r²SCAN gives TiCo4BeGa2 [P4/mmm] a bulk modulus of 171 GPa.
r²SCAN predicts that CsInP [C2/m] has a bulk modulus of 26 GPa.
r²SCAN gives LiPdH2 [R-3m] a formation energy of -0.28 eV per atom.
r2SCAN+rVV10 predicts that CaCdSe2 [R-3m] has a formation energy of -1.48 eV per atom.
r²SCAN predicts that YScSe2 [Fd-3m] has a volume of 22.1 Å³ per atom.
r2SCAN+U predicts that MgFeGe(PO4)3 [R3c] has a magnetic moment of 0.00 μB per atom.
AMSET without the carriers' screening of phonons (r2SCAN's bands fitted to HSE06's, with spin-orbit coupling) predicts that Al2Te5 [I4/m] (temperature: 300, bands: hse06, carriers: electrons, doping: 19) has a mobility of electrons at 300 K by AMSET of 66 cm²/(V s), a mobility of electrons at 300 K by AMSET along the second-best axis of 75 cm²/(V s), a share of polar phonons in the pure crystal's scattering of electrons at 300 K of 97 %, a rate at which polar phonons scatter electrons in the pure crystal at 300 K of 45.3 per ps, a mobility with 10¹⁹ electrons per cm³ at 300 K by AMSET of 48 cm²/(V s) and a conductivity with 10¹⁹ electrons per cm³ at 300 K by AMSET of 76 S/cm.
r²SCAN gives Y2AsSe [R-3m] a density of 5.65 g/cm³, an energy above competing phases of -7 meV/atom, a cohesive energy of 5.40 eV/atom and a states at Fermi level of 0.34 per eV per atom.